transition-state theory on rev-vdW-DF2//r2SCAN+rVV10 predicts that the reaction Si-H* + HfCl4 → Si-Cl* + HfHCl3 (ligand's swap with surface hydrogen) on Si(100)-(2×1), with one H on each dimer atom (1.18 nm² cell) (remark: not checked against measurements; the products lie above the transition state) has a log10 k (s⁻¹) for barrier crossing from the adsorbed state, 300 °C of 2.5 and a log10 k (s⁻¹) for barrier crossing from the adsorbed state, 400 °C of 4.0. transition-state theory on r2SCAN+rVV10 gives the reaction Ge2H6(g) + H* → GeH3* + GeH4(g) (exchange with a surface group; the molecule's Ge atom gives one of its own H atoms to the leaving group, and takes the surface's) at a surface Ge atom next to Ge on H-covered Si(001)-2×1 (2.36 nm² cell) (remark: not checked against measurements) a log10 k (s⁻¹) for barrier crossing from the adsorbed state, 800 °C of 6.5. transition-state theory on ωB97M-V//r2SCAN+rVV10 gives the reaction O-SiMe3* + BCl3 → O-BCl2* + SiMe3Cl (inhibitor's displacement; following O-H* + SiMe3(NMe2) → O-SiMe3* + HNMe2; the grafted Si is bonded to one O of the surface) on α-cristobalite SiO$_2$(101) surface with a single-silanol density of 4.9 nm⁻² (1.63 nm² supercell) (remark: not checked against measurements) a log10 k (s⁻¹) for barrier crossing from the adsorbed state, 300 °C of -4.2 and a log10 k (s⁻¹) for barrier crossing from the adsorbed state, 400 °C of -1.9. transition-state theory on r2SCAN+rVV10 predicts that the reaction H* + H* → H2(g) (recombinative desorption) at neighbouring atoms of two dimers in one row (Si-H and C-H) on hydrogen-terminated Si(001)-2×1 surface (2.36 nm² supercell) (remark: this method missed its lab check on barriers) has a log10 k (k in s⁻¹) at 400 °C of -8.9, a log10 k (k in s⁻¹) at 600 °C of -3.7, a log10 k (k in s⁻¹) at 800 °C of -0.5 and a log10 k (k in s⁻¹) at 1000 °C of 1.8. transition-state theory on RPBE//r2SCAN+rVV10 predicts that the reaction O-H* + HfCl4 → O-HfCl3* + HCl (first ligand exchange) on amorphous InGaZnO$_4$ with 6.9 OH groups per square nanometer (1.16 nm² supercell) (remark: r2SCAN+rVV10 missed its lab check on barriers; a more strongly bound state lies off this path; one patch of a glass that a learned potential made; the products lie above the transition state) has a log10 k (s⁻¹) for barrier crossing from the adsorbed state, 100 °C of 2.5, a log10 k (s⁻¹) for barrier crossing from the adsorbed state, 200 °C of 4.7, a log10 k (s⁻¹) for barrier crossing from the adsorbed state, 300 °C of 6.1 and a log10 k (s⁻¹) for barrier crossing from the adsorbed state, 400 °C of 7.1. transition-state theory on ωB97M-V//r2SCAN+rVV10 predicts that the reaction NH2* + H2S → SH* + NH3 (surface group's replacement) on beta-Si$_3$N$_4$ (10$\bar{1}$0) surface, 4.5 NH$_2$/nm² + 4.5 NH/nm² (1.32 nm² supercell) (remark: not checked against measurements) has a base-10 logarithm of the rate constant (s⁻¹) at 300 °C, with an intermediate as the initial state of 3.7 and a base-10 logarithm of the rate constant (s⁻¹) at 400 °C, with an intermediate as the initial state of 4.9.